Relaxed structures from a DFT study of Co(iPr-amd)2 adsorbed on Si-terminated CoSi2(111) precovered with 4.0 CH3 per nm²

They can include metastable forms and reference structures, such as a clean host or a free molecule. Learned potentials proposed many of the starting structures, and made any amorphous part.

A slab (C22Co49H52N4Si96, net moment 1.2 μB), relaxed in rev-vdW-DF2 with the first 72 atoms held:
223
Lattice="13.1029 0 0 -6.5515 11.3475 0 0 0 32.5" pbc="T T F"
Si 4.368 0 6
Si 10.919 0 6
Si 1.092 1.891 6
Si 7.643 1.891 6
Si -2.184 3.783 6
Si 4.368 3.783 6
Si 1.092 5.674 6
Si 7.643 5.674 6
Si -2.184 7.565 6
Si 4.368 7.565 6
Si -5.46 9.456 6
Si 1.092 9.456 6
Co 2.184 0 6.772
Co 8.735 0 6.772
Co -1.092 1.891 6.772
Co 5.46 1.891 6.772
Co 2.184 3.783 6.772
Co 8.735 3.783 6.772
Co -1.092 5.674 6.772
Co 5.459 5.674 6.772
Co -4.368 7.565 6.772
Co 2.184 7.565 6.772
Co -1.092 9.456 6.772
Co 5.459 9.456 6.772
Si 0 0 7.544
Si 6.551 0 7.544
Si 3.276 1.891 7.544
Si 9.827 1.891 7.544
Si 0 3.783 7.544
Si 6.551 3.783 7.544
Si -3.276 5.674 7.544
Si 3.276 5.674 7.544
Si 0 7.565 7.544
Si 6.551 7.565 7.544
Si -3.276 9.456 7.544
Si 3.276 9.456 7.544
Si 2.184 0 9.088
Si 8.735 0 9.088
Si -1.092 1.891 9.088
Si 5.46 1.891 9.088
Si 2.184 3.783 9.088
Si 8.735 3.783 9.088
Si -1.092 5.674 9.088
Si 5.459 5.674 9.088
Si -4.368 7.565 9.088
Si 2.184 7.565 9.088
Si -1.092 9.456 9.088
Si 5.459 9.456 9.088
Co 0 0 9.861
Co 6.551 0 9.861
Co 3.276 1.891 9.861
Co 9.827 1.891 9.861
Co 0 3.783 9.861
Co 6.551 3.783 9.861
Co -3.276 5.674 9.861
Co 3.276 5.674 9.861
Co 0 7.565 9.861
Co 6.551 7.565 9.861
Co -3.276 9.456 9.861
Co 3.276 9.456 9.861
Si 4.368 0 10.633
Si 10.919 0 10.633
Si 1.092 1.891 10.633
Si 7.643 1.891 10.633
Si -2.184 3.783 10.633
Si 4.368 3.783 10.633
Si 1.092 5.674 10.633
Si 7.643 5.674 10.633
Si -2.184 7.565 10.633
Si 4.368 7.565 10.633
Si -5.46 9.456 10.633
Si 1.092 9.456 10.633
Si 0.04 0.071 12.177
Si 3.257 1.854 12.17
Si 9.867 1.96 12.177
Si -0.019 3.746 12.169
Si 6.592 3.851 12.177
Si 9.807 5.638 12.169
Si 3.317 5.744 12.177
Si 6.53 7.53 12.169
Si 0.041 7.635 12.178
Si 3.254 9.421 12.17
Si -3.235 9.527 12.178
Si -0.021 11.31 12.171
Co 10.939 0.037 12.868
Co 7.664 1.926 12.868
Co 4.39 3.818 12.868
Co 1.114 5.71 12.868
Co -2.163 7.601 12.867
Co -5.439 9.494 12.868
Co 1.104 1.908 13.146
Co -2.172 3.8 13.141
Co 7.653 5.692 13.14
Co 4.377 7.583 13.146
Co 4.378 0.016 13.151
Co 1.101 9.472 13.151
Si 8.768 0.056 13.49
Si 5.493 1.948 13.489
Si 2.218 3.841 13.483
Si -1.058 5.731 13.485
Si -4.334 7.624 13.482
Si 5.493 9.515 13.483
Si 11.98 1.836 13.775
Si 8.705 3.728 13.771
Si 5.428 5.619 13.775
Si 2.152 7.509 13.78
Si -1.124 9.399 13.781
Si -4.399 11.292 13.781
Si 7.47 1.588 15.171
Si 4.197 3.482 15.172
Si 0.924 5.374 15.171
Si -2.356 7.266 15.169
Si 7.47 9.162 15.171
Si 4.195 11.048 15.172
Si 0.87 1.503 15.462
Si 10.697 3.397 15.458
Si 7.422 5.286 15.456
Si 4.145 7.177 15.461
Si 0.869 9.069 15.469
Si -2.406 10.961 15.469
Co 1.978 3.418 15.649
Co 8.525 7.206 15.649
Co 5.248 9.095 15.649
Co 5.253 1.528 15.66
Co -1.297 5.313 15.654
Co 1.976 10.984 15.663
Co 11.785 1.5 16.084
Co 8.51 3.388 16.077
Co 5.237 5.281 16.085
Co 1.959 7.172 16.091
Co -1.318 9.062 16.091
Co -4.593 10.957 16.094
Si 9.565 1.437 16.609
Si 6.293 3.327 16.613
Si 3.016 5.218 16.618
Si -0.262 7.109 16.614
Si -3.539 8.999 16.613
Si 6.287 10.894 16.619
Si 3.113 1.61 16.676
Si -0.161 3.499 16.657
Si 9.663 5.39 16.655
Si 6.391 7.282 16.657
Si 3.115 9.17 16.676
Si -0.163 11.061 16.681
C -0.045 3.642 18.547
C 9.731 5.54 18.544
C 6.467 7.459 18.547
C 3.204 1.793 18.569
C 3.23 9.305 18.571
C -0.089 11.196 18.579
H 3.63 2.776 18.828
H 0.58 4.509 18.82
H -2.934 6.508 18.838
H 6.771 8.484 18.812
H 6.923 0.805 18.877
H 3.763 10.229 18.851
H 3.838 1.005 18.997
H 2.2 1.707 19.009
H 0.41 2.73 18.959
H -1.043 3.764 18.99
H 10.337 4.732 18.974
H 8.72 5.46 18.97
H 7.186 6.752 18.982
H 5.473 7.256 18.973
H 3.774 8.44 18.975
H 2.225 9.319 19.015
H 0.502 10.367 18.993
H -1.103 11.135 19
H 9.574 2.364 19.627
H 6.272 4.535 19.677
H -0.34 6.612 19.724
H -3.616 9.026 19.73
H 11.008 1.552 20.288
H 9.413 0.774 20.414
C 9.937 1.742 20.459
H 7.306 3.332 20.47
H -1.268 7.879 20.546
H -5.011 9.799 20.512
C 6.392 3.932 20.589
C -0.382 7.233 20.631
H 0.513 7.874 20.649
C -3.941 9.571 20.63
H 5.534 3.245 20.657
H -3.4 10.53 20.662
H 0.417 3.728 21.421
H 5.616 7.488 21.398
H -0.619 2.303 21.606
H 6.645 8.898 21.704
C 9.666 2.432 21.804
N 10.182 3.795 21.85
C 6.474 4.829 21.829
H 5.582 5.482 21.819
Co 9.564 5.593 21.812
N 7.66 5.668 21.775
N -4.158 7.392 21.824
H 8.575 2.546 21.875
C -1.639 4.182 21.89
N -1.635 5.518 21.863
H 0.443 5.7 21.871
C -0.448 6.355 21.885
C 7.664 7.002 21.858
H -2.551 8.635 21.929
C -3.644 8.754 21.894
C -0.421 3.308 21.991
C 6.444 7.867 22.01
H 9.496 0.641 23.016
H 11.144 1.298 22.983
C 10.081 1.574 23.008
H -0.105 3.217 23.044
C 6.436 4.035 23.14
H 6.113 7.877 23.061
H 5.547 3.388 23.178
H 7.331 3.404 23.242
C -0.386 7.17 23.182
H 0.505 7.816 23.194
C -4.035 9.493 23.182
H -5.101 9.757 23.206
H -1.277 7.805 23.29
H -3.459 10.427 23.266
H 9.886 2.112 23.947
H 6.41 4.717 24.003
H -0.346 6.502 24.055
H -3.814 8.871 24.062

A slab (C22Co49H52N4Si96, net moment 1.2 μB), relaxed in rev-vdW-DF2 with the first 72 atoms held:
223
Lattice="13.1029 0 0 -6.5515 11.3475 0 0 0 32.5" pbc="T T F"
Si 4.368 0 6
Si 10.919 0 6
Si 1.092 1.891 6
Si 7.643 1.891 6
Si -2.184 3.783 6
Si 4.368 3.783 6
Si 1.092 5.674 6
Si 7.643 5.674 6
Si -2.184 7.565 6
Si 4.368 7.565 6
Si -5.46 9.456 6
Si 1.092 9.456 6
Co 2.184 0 6.772
Co 8.735 0 6.772
Co -1.092 1.891 6.772
Co 5.46 1.891 6.772
Co 2.184 3.783 6.772
Co 8.735 3.783 6.772
Co -1.092 5.674 6.772
Co 5.459 5.674 6.772
Co -4.368 7.565 6.772
Co 2.184 7.565 6.772
Co -1.092 9.456 6.772
Co 5.459 9.456 6.772
Si 0 0 7.544
Si 6.551 0 7.544
Si 3.276 1.891 7.544
Si 9.827 1.891 7.544
Si 0 3.783 7.544
Si 6.551 3.783 7.544
Si -3.276 5.674 7.544
Si 3.276 5.674 7.544
Si 0 7.565 7.544
Si 6.551 7.565 7.544
Si -3.276 9.456 7.544
Si 3.276 9.456 7.544
Si 2.184 0 9.088
Si 8.735 0 9.088
Si -1.092 1.891 9.088
Si 5.46 1.891 9.088
Si 2.184 3.783 9.088
Si 8.735 3.783 9.088
Si -1.092 5.674 9.088
Si 5.459 5.674 9.088
Si -4.368 7.565 9.088
Si 2.184 7.565 9.088
Si -1.092 9.456 9.088
Si 5.459 9.456 9.088
Co 0 0 9.861
Co 6.551 0 9.861
Co 3.276 1.891 9.861
Co 9.827 1.891 9.861
Co 0 3.783 9.861
Co 6.551 3.783 9.861
Co -3.276 5.674 9.861
Co 3.276 5.674 9.861
Co 0 7.565 9.861
Co 6.551 7.565 9.861
Co -3.276 9.456 9.861
Co 3.276 9.456 9.861
Si 4.368 0 10.633
Si 10.919 0 10.633
Si 1.092 1.891 10.633
Si 7.643 1.891 10.633
Si -2.184 3.783 10.633
Si 4.368 3.783 10.633
Si 1.092 5.674 10.633
Si 7.643 5.674 10.633
Si -2.184 7.565 10.633
Si 4.368 7.565 10.633
Si -5.46 9.456 10.633
Si 1.092 9.456 10.633
Si 0.047 0.062 12.177
Si 3.255 1.858 12.169
Si 9.861 1.942 12.169
Si -0.014 3.752 12.171
Si 6.582 3.835 12.171
Si 9.822 5.639 12.175
Si 3.302 5.739 12.166
Si 6.531 7.529 12.17
Si 0.032 7.633 12.179
Si 3.25 9.42 12.168
Si -3.236 9.52 12.178
Si -0.028 11.323 12.165
Co 10.942 0.021 12.863
Co 7.661 1.923 12.872
Co 4.386 3.819 12.878
Co 1.099 5.721 12.895
Co -2.162 7.6 12.871
Co -5.435 9.48 12.879
Co 4.372 0.02 13.141
Co 1.108 1.91 13.146
Co -2.172 3.779 13.098
Co 7.665 5.678 13.075
Co 4.372 7.585 13.148
Co 1.087 9.493 13.12
Si 8.771 0.056 13.492
Si 5.489 1.949 13.497
Si 2.214 3.848 13.485
Si -1.07 5.719 13.529
Si -4.337 7.608 13.515
Si 5.495 9.508 13.489
Si 5.44 5.634 13.72
Si 2.153 7.54 13.734
Si 11.982 1.824 13.756
Si 8.712 3.726 13.758
Si -1.131 9.407 13.775
Si -4.4 11.29 13.774
Si 7.475 1.623 15.179
Si 4.167 3.48 15.215
Si 0.925 5.359 15.23
Si -2.334 7.291 15.158
Si 7.474 9.143 15.184
Si 4.19 11.038 15.166
Si 10.728 3.386 15.397
Si 7.422 5.302 15.373
Si 0.864 9.11 15.436
Si 0.862 1.495 15.457
Si 4.133 7.158 15.49
Si -2.409 10.983 15.459
Co 1.959 3.404 15.635
Co 5.255 1.544 15.668
Co -1.304 5.325 15.733
Co 8.562 7.203 15.718
Co 5.248 9.082 15.654
Co 1.974 11.02 15.67
Co 5.263 5.281 15.983
Co 1.945 7.215 15.993
Co 11.78 1.489 16.064
Co 8.539 3.43 16.096
Co -1.313 9.097 16.091
Co -4.602 10.953 16.079
Si 9.577 1.463 16.609
Si 6.309 3.359 16.6
Si 9.669 5.389 16.573
Si -0.253 7.158 16.601
Si 6.398 7.267 16.635
Si -3.517 9.024 16.633
Si 3.107 9.181 16.644
Si 6.28 10.888 16.616
Si 3.1 1.608 16.675
Si -0.171 3.485 16.673
Si 3.01 5.217 16.719
Si -0.163 11.084 16.689
C 6.567 7.369 18.521
C 3.201 9.29 18.542
C 3.183 1.639 18.578
C -0.263 3.564 18.568
C 2.971 5.319 18.628
C -0.076 11.259 18.583
H 7.016 0.836 18.847
H 7.007 8.342 18.796
H 3.691 10.233 18.836
H 3.413 0.627 18.941
H 3.971 2.326 18.922
H -1.319 3.67 18.866
H 7.233 6.57 18.882
H 3.786 8.449 18.94
H 2.216 1.947 19
H 0.139 2.637 19.005
H 0.3 4.425 18.956
H 2.029 5.78 18.964
H 3.806 5.949 18.972
H 5.587 7.273 19.01
H 2.193 9.256 18.982
H 0.447 10.398 19.025
H -1.09 11.305 19.006
H 3.072 4.324 19.084
H -0.697 6.627 19.401
H 6.151 4.444 19.517
H 9.51 2.076 19.586
H -3.698 9.202 19.736
H 7.205 3.29 20.348
C -0.6 7.209 20.33
H 0.322 7.808 20.269
H 10.892 1.316 20.402
H -1.458 7.896 20.37
H 9.273 0.588 20.541
C 9.819 1.544 20.499
H 5.434 3.177 20.548
C 6.28 3.876 20.45
H -5.086 9.887 20.609
C -4.016 9.644 20.693
H -3.469 10.59 20.835
H 0.312 5.61 21.407
H 5.503 7.495 21.408
H 0.304 3.64 21.455
Co 9.441 5.547 21.546
C -0.563 6.273 21.54
H -0.756 2.227 21.607
N 10.036 3.744 21.634
N -1.761 5.452 21.573
H 5.461 5.474 21.608
N 7.54 5.644 21.582
N 8.847 7.352 21.642
C 9.506 2.39 21.74
C -1.784 4.122 21.706
C 6.349 4.817 21.655
C 7.566 6.972 21.733
H 6.562 8.882 21.723
H 8.414 2.52 21.753
H -2.624 8.547 21.857
C -3.715 8.688 21.854
C -0.588 3.249 21.96
C 6.367 7.84 21.992
H 0.534 7.655 22.822
C -0.366 7.022 22.864
H -0.374 3.209 23.041
H 5.387 3.44 23.048
C 6.287 4.071 22.995
H 10.925 1.389 23.096
C 9.866 1.68 23.052
H 7.17 3.43 23.128
H -1.231 7.663 23.084
H 6.088 7.803 23.057
H 9.266 0.763 23.154
C -4.069 9.287 23.223
H -5.127 9.576 23.294
H -3.465 10.19 23.402
H -0.255 6.313 23.697
H 6.264 4.783 23.833
H 9.651 2.33 23.913
H -3.855 8.564 24.024

A slab (C22Co49H52N4Si96, net moment 1.3 μB), relaxed in rev-vdW-DF2 with the first 72 atoms held:
223
Lattice="13.1029 0 0 -6.5515 11.3475 0 0 0 32.5" pbc="T T F"
Si 4.368 0 6
Si 10.919 0 6
Si 1.092 1.891 6
Si 7.643 1.891 6
Si -2.184 3.783 6
Si 4.368 3.783 6
Si 1.092 5.674 6
Si 7.643 5.674 6
Si -2.184 7.565 6
Si 4.368 7.565 6
Si -5.46 9.456 6
Si 1.092 9.456 6
Co 2.184 0 6.772
Co 8.735 0 6.772
Co -1.092 1.891 6.772
Co 5.46 1.891 6.772
Co 2.184 3.783 6.772
Co 8.735 3.783 6.772
Co -1.092 5.674 6.772
Co 5.459 5.674 6.772
Co -4.368 7.565 6.772
Co 2.184 7.565 6.772
Co -1.092 9.456 6.772
Co 5.459 9.456 6.772
Si 0 0 7.544
Si 6.551 0 7.544
Si 3.276 1.891 7.544
Si 9.827 1.891 7.544
Si 0 3.783 7.544
Si 6.551 3.783 7.544
Si -3.276 5.674 7.544
Si 3.276 5.674 7.544
Si 0 7.565 7.544
Si 6.551 7.565 7.544
Si -3.276 9.456 7.544
Si 3.276 9.456 7.544
Si 2.184 0 9.088
Si 8.735 0 9.088
Si -1.092 1.891 9.088
Si 5.46 1.891 9.088
Si 2.184 3.783 9.088
Si 8.735 3.783 9.088
Si -1.092 5.674 9.088
Si 5.459 5.674 9.088
Si -4.368 7.565 9.088
Si 2.184 7.565 9.088
Si -1.092 9.456 9.088
Si 5.459 9.456 9.088
Co 0 0 9.861
Co 6.551 0 9.861
Co 3.276 1.891 9.861
Co 9.827 1.891 9.861
Co 0 3.783 9.861
Co 6.551 3.783 9.861
Co -3.276 5.674 9.861
Co 3.276 5.674 9.861
Co 0 7.565 9.861
Co 6.551 7.565 9.861
Co -3.276 9.456 9.861
Co 3.276 9.456 9.861
Si 4.368 0 10.633
Si 10.919 0 10.633
Si 1.092 1.891 10.633
Si 7.643 1.891 10.633
Si -2.184 3.783 10.633
Si 4.368 3.783 10.633
Si 1.092 5.674 10.633
Si 7.643 5.674 10.633
Si -2.184 7.565 10.633
Si 4.368 7.565 10.633
Si -5.46 9.456 10.633
Si 1.092 9.456 10.633
Si 0.037 0.06 12.173
Si 3.257 1.859 12.17
Si 9.859 1.946 12.171
Si -0.015 3.749 12.179
Si 6.582 3.848 12.175
Si 9.818 5.638 12.166
Si 3.312 5.74 12.167
Si 6.528 7.526 12.169
Si 0.038 7.631 12.179
Si 3.253 9.42 12.171
Si -3.234 9.517 12.175
Si -0.03 11.318 12.164
Co 10.938 0.027 12.87
Co 7.653 1.922 12.864
Co 4.387 3.822 12.892
Co 1.112 5.717 12.879
Co -2.156 7.593 12.877
Co -5.442 9.481 12.863
Co 4.37 0.015 13.143
Co 1.103 1.9 13.125
Co -2.175 3.784 13.107
Co 7.667 5.69 13.117
Co 1.091 9.489 13.122
Co 4.376 7.583 13.161
Si 8.766 0.058 13.491
Si 5.485 1.946 13.496
Si 2.215 3.841 13.502
Si -1.06 5.719 13.517
Si -4.332 7.619 13.484
Si 5.494 9.511 13.492
Si 5.441 5.635 13.745
Si 2.154 7.531 13.741
Si 11.979 1.83 13.772
Si 8.702 3.721 13.753
Si -1.128 9.405 13.774
Si -4.403 11.279 13.768
Si 7.453 1.597 15.169
Si 4.172 3.484 15.224
Si 0.942 5.372 15.188
Si -2.344 7.26 15.181
Si 7.469 9.146 15.166
Si 4.203 11.062 15.175
Si 0.882 1.472 15.417
Si 10.679 3.406 15.405
Si 7.435 5.283 15.43
Si 0.861 9.102 15.438
Si 4.14 7.17 15.504
Si -2.418 10.963 15.458
Co 5.235 1.528 15.664
Co 1.956 3.404 15.673
Co -1.281 5.302 15.712
Co 8.541 7.198 15.653
Co 5.249 9.1 15.661
Co 1.978 11.01 15.668
Co 5.262 5.287 16.013
Co 1.948 7.212 16.004
Co 11.798 1.522 16.111
Co 8.513 3.39 16.064
Co -1.32 9.078 16.086
Co -4.606 10.94 16.082
Si 9.572 1.455 16.598
Si 6.298 3.334 16.605
Si -0.163 3.485 16.566
Si -0.245 7.141 16.599
Si 6.4 7.278 16.643
Si -3.541 8.999 16.612
Si 6.289 10.898 16.635
Si 3.094 1.597 16.684
Si 3.008 5.227 16.727
Si 9.668 5.382 16.659
Si 3.107 9.183 16.651
Si -0.169 11.072 16.681
C 9.803 5.45 18.55
C 6.514 7.414 18.537
C 3.204 9.315 18.547
C 3.101 1.636 18.59
C 2.937 5.229 18.634
C -0.11 11.241 18.576
H 6.878 8.418 18.813
H 3.718 10.25 18.825
H 6.999 0.802 18.855
H -2.61 4.659 18.883
H -2.902 6.424 18.874
H 7.211 6.663 18.935
H 3.301 0.625 18.972
H 2.112 1.959 18.951
H 3.873 2.321 18.972
H 1.912 4.998 18.963
H 8.827 5.285 19.03
H 3.217 6.223 19.016
H 5.524 7.256 18.992
H 3.771 8.47 18.963
H 2.196 9.315 18.989
H 0.375 10.364 19.029
H -1.133 11.316 18.972
H 3.627 4.481 19.052
H -0.345 6.18 19.349
H 9.431 2.476 19.454
H 10.888 1.501 19.731
H -3.261 8.76 19.761
H -0.077 3.298 19.863
H 6.468 4.524 19.861
H 9.282 0.795 20.024
C 9.879 1.717 20.114
H 0.737 7.407 20.052
C -0.184 6.827 20.225
H -1.03 7.527 20.278
H 7.426 3.201 20.555
H -4.569 9.59 20.631
C 6.58 3.877 20.745
C -3.503 9.321 20.677
H -2.921 10.256 20.665
H 5.668 3.267 20.841
C -0.251 3.036 20.922
H -0.489 1.971 20.965
H 0.782 5.294 21.354
H 6.128 7.466 21.388
H 0.691 3.205 21.464
C -1.359 3.884 21.48
C -0.067 5.987 21.5
C 9.884 2.203 21.566
N 10.479 3.523 21.735
N -1.267 5.196 21.729
H 8.831 2.336 21.855
Co 9.939 5.339 21.869
N 8.036 5.485 21.911
N -3.714 7.159 21.91
H -2.059 8.342 21.884
C -3.147 8.501 21.925
C 6.808 4.711 22.011
C 8.096 6.819 21.974
H 7.176 8.774 21.969
H 5.96 5.415 22.094
C 6.906 7.726 22.12
H 11.5 0.898 22.302
H 9.862 0.242 22.494
C 10.461 1.165 22.54
H 1.15 7.443 22.567
C 0.249 6.833 22.736
H -0.585 7.507 22.977
H 6.469 7.624 23.127
C -3.417 9.259 23.233
H 7.674 3.17 23.29
C 6.815 3.857 23.283
H -4.473 9.54 23.344
H -2.82 10.184 23.261
H 5.893 3.262 23.359
H 10.433 1.548 23.57
H 0.42 6.189 23.61
H -3.135 8.639 24.097
H 6.894 4.495 24.175

A slab (C22Co49H52N4Si96, net moment 1.8 μB), relaxed in rev-vdW-DF2 with the first 72 atoms held:
223
Lattice="13.1029 0 0 -6.5515 11.3475 0 0 0 32.5" pbc="T T F"
Si 4.368 0 6
Si 10.919 0 6
Si 1.092 1.891 6
Si 7.643 1.891 6
Si -2.184 3.783 6
Si 4.368 3.783 6
Si 1.092 5.674 6
Si 7.643 5.674 6
Si -2.184 7.565 6
Si 4.368 7.565 6
Si -5.46 9.456 6
Si 1.092 9.456 6
Co 2.184 0 6.772
Co 8.735 0 6.772
Co -1.092 1.891 6.772
Co 5.46 1.891 6.772
Co 2.184 3.783 6.772
Co 8.735 3.783 6.772
Co -1.092 5.674 6.772
Co 5.459 5.674 6.772
Co -4.368 7.565 6.772
Co 2.184 7.565 6.772
Co -1.092 9.456 6.772
Co 5.459 9.456 6.772
Si 0 0 7.544
Si 6.551 0 7.544
Si 3.276 1.891 7.544
Si 9.827 1.891 7.544
Si 0 3.783 7.544
Si 6.551 3.783 7.544
Si -3.276 5.674 7.544
Si 3.276 5.674 7.544
Si 0 7.565 7.544
Si 6.551 7.565 7.544
Si -3.276 9.456 7.544
Si 3.276 9.456 7.544
Si 2.184 0 9.088
Si 8.735 0 9.088
Si -1.092 1.891 9.088
Si 5.46 1.891 9.088
Si 2.184 3.783 9.088
Si 8.735 3.783 9.088
Si -1.092 5.674 9.088
Si 5.459 5.674 9.088
Si -4.368 7.565 9.088
Si 2.184 7.565 9.088
Si -1.092 9.456 9.088
Si 5.459 9.456 9.088
Co 0 0 9.861
Co 6.551 0 9.861
Co 3.276 1.891 9.861
Co 9.827 1.891 9.861
Co 0 3.783 9.861
Co 6.551 3.783 9.861
Co -3.276 5.674 9.861
Co 3.276 5.674 9.861
Co 0 7.565 9.861
Co 6.551 7.565 9.861
Co -3.276 9.456 9.861
Co 3.276 9.456 9.861
Si 4.368 0 10.633
Si 10.919 0 10.633
Si 1.092 1.891 10.633
Si 7.643 1.891 10.633
Si -2.184 3.783 10.633
Si 4.368 3.783 10.633
Si 1.092 5.674 10.633
Si 7.643 5.674 10.633
Si -2.184 7.565 10.633
Si 4.368 7.565 10.633
Si -5.46 9.456 10.633
Si 1.092 9.456 10.633
Si 6.528 0.013 12.163
Si 3.259 1.839 12.186
Si 9.815 1.903 12.178
Si 6.531 3.75 12.159
Si 0.009 3.793 12.182
Si 9.85 5.626 12.184
Si 3.268 5.692 12.17
Si 0.034 7.543 12.153
Si 6.567 7.562 12.154
Si -3.289 9.44 12.153
Si 3.328 9.451 12.178
Si -6.542 11.341 12.168
Co 10.928 0.017 12.922
Co 1.091 1.885 12.933
Co 4.315 3.744 12.941
Co 7.654 5.633 12.934
Co -2.158 7.524 12.912
Co 1.149 9.469 12.91
Co 7.621 1.889 12.994
Co -2.159 3.761 12.991
Co 1.103 5.687 13.009
Co 4.424 7.574 13.033
Co -5.449 9.439 12.977
Co -2.219 11.29 13.053
Si 5.463 5.614 13.52
Si -1.037 9.402 13.482
Si 5.428 1.878 13.641
Si -4.343 7.526 13.573
Si 2.208 7.587 13.642
Si 8.733 0.017 13.659
Si -1.076 1.89 13.737
Si 2.152 3.79 13.715
Si 8.747 3.765 13.692
Si -1.081 5.662 13.733
Si 5.483 9.518 13.721
Si 2.12 0.005 13.766
Si 10.802 0.113 15.189
Si 1.042 2.004 15.224
Si -2.183 7.563 15.242
Si 1 9.589 15.245
Si -2.119 3.718 15.323
Si 4.235 3.94 15.303
Si 7.617 5.652 15.285
Si 7.646 9.44 15.294
Si 4.077 0.094 15.398
Si 7.465 1.969 15.35
Si 1.095 5.854 15.377
Si 4.424 7.854 15.376
Co 5.402 5.84 15.703
Co -1.231 9.585 15.651
Co 8.721 7.535 15.803
Co 5.226 1.993 15.869
Co 2.223 7.789 15.869
Co 8.629 0.117 15.954
Co 8.743 3.765 15.973
Co 2.051 3.896 16.028
Co -1.083 5.679 16.045
Co -0.999 1.747 16.123
Co 5.569 9.858 16.078
Co 1.8 0.055 16.166
Si 9.821 5.678 16.527
Si 6.389 0.078 16.634
Si 6.429 3.894 16.613
Si 6.535 7.67 16.643
Si -0.029 7.761 16.627
Si 3.337 9.677 16.648
Si 3.049 1.948 16.674
Si 9.848 1.912 16.73
Si 3.26 5.837 16.667
Si -3.342 9.454 16.66
Si -0.119 3.772 16.98
Si 13.039 0.069 17.598
H -2.242 7.925 18.213
Co 11.428 1.769 18.445
C 0.441 8.21 18.443
C -2.934 8.756 18.402
H 1.028 9.139 18.385
H 4.797 0.132 18.496
C 5.896 0.177 18.479
C 6.238 3.77 18.51
C 3.485 6.205 18.528
C 6.522 7.698 18.541
H 3.964 7.189 18.609
H 5.256 3.328 18.742
N -0.543 3.464 18.838
H 2.122 4.121 18.804
H 8.554 0.292 18.877
H 6.201 1.136 18.913
H 7.029 3.131 18.929
H -0.558 6.083 18.866
H 1.085 7.442 18.886
H 7.415 8.227 18.883
H -3.812 8.327 18.895
H 5.641 8.253 18.888
H -4.578 10.17 18.935
H 6.298 4.758 18.983
H 8.515 5.303 18.999
H 4.113 5.451 19.024
H 2.524 6.253 19.047
H 6.515 6.689 18.971
H -0.423 8.372 19.102
H -2.449 9.484 19.069
H -0.249 10.708 19.09
H 2.55 1.135 19.357
H 0.861 2.048 19.357
N 6.739 11.002 19.428
C -1.491 4.318 19.508
H 8.888 1.889 19.574
C 8.708 0.833 19.82
C 0.553 3.01 19.785
N 10.532 3.721 19.843
C 1.775 3.91 19.823
C -1.048 5.716 19.776
N 11.144 0.391 19.858
C -4.99 10.592 19.859
C 8.758 5.516 20.049
H -1.867 6.394 20.031
H 9.335 6.449 20.081
C 2.46 0.438 20.201
C 5.609 10.96 20.197
H 1.578 4.855 20.349
H 3.474 0.068 20.42
H 7.793 0.756 20.425
H 2.592 3.4 20.358
C 9.867 0.246 20.598
H -0.306 5.738 20.591
H 7.818 5.691 20.595
C 9.493 4.34 20.689
H 3.09 10.518 20.709
H 8.743 3.541 20.823
H 7.799 8.613 20.846
H -3.708 9.344 21.012
C -4.784 9.566 20.987
H 2.104 0.971 21.093
H 5.923 9.011 21.058
H -0.836 2.114 21.228
C 0.037 2.773 21.206
C 5.498 9.977 21.341
H 4.458 9.81 21.625
H -0.226 3.721 21.701
H 0.839 2.319 21.804
H 10.08 1.971 21.885
C 9.941 0.889 21.988
H -5.044 9.974 21.972
C 10.004 4.71 22.089
H -2.422 5.575 22.061
H 6.026 10.337 22.234
H 8.999 0.715 22.53
H 10.764 0.497 22.6
H 10.535 3.875 22.566
H 9.147 4.976 22.727
